Calculated properties

ScIr2Ga2 (P4/mbm, #127) by r2SCAN meta-GGA => size of the spin moment per scandium atom with spin-orbit interaction included 0.18 μB, net spin moment with SOC 0.20 μB per formula unit
Sr3EuRhO6 (R-3c, #167) by r2SCAN meta-GGA => per-atom electron population of the occupied O(2p) states 5.1, normalized first moment of the occupied O 2p projected density of states about the VBM -2.88 eV
Y2Zn2Si3 (Cmcm, #63) by r2SCAN meta-GGA => DOS at E_F 0.15 per eV per atom
C14H22O8P2S2 (P-1, #2) by r²SCAN with spin–orbit coupling => VB spin splitting 0.00 meV, linear-in-k valence-band spin-splitting parameter 0.00 eV Å, conduction-band spin splitting Δ_c 0.00 meV, CB spin-splitting coefficient α 0.00 eV Å
EuAg2Te2 (P-3m1) by HSE06 hybrid DFT => calculated E_g^dir 1.38 eV
Pd5PtCu4 (P4/mmm, #123) by r2SCAN meta-GGA => V/N 13.6 Å^3/atom
AuSc6S4 (Cmcm, #63) by r2SCAN meta-GGA => modulus of rigidity 53.8 GPa, Young's modulus E 137 GPa, Poisson's ratio σ 0.27, ρ 4.75 g/cm³, bulk modulus B 99.8 GPa, elastic anisotropy index Aᵁ 0.41
Sr3Ag2In9 (Immm, #71) by r2SCAN meta-GGA => plasma energy 3.19 eV, √⟨v_F²⟩ 6.68 ×10⁵ m/s, bulk resistivity × electron mean free path 34.5 ×10⁻¹⁶ Ω m², minimum plasma frequency 2.46 eV, maximum plasma frequency 3.81 eV, resistivity scaling figure of merit ρλ for the best axis 25.5 ×10⁻¹⁶ Ω m²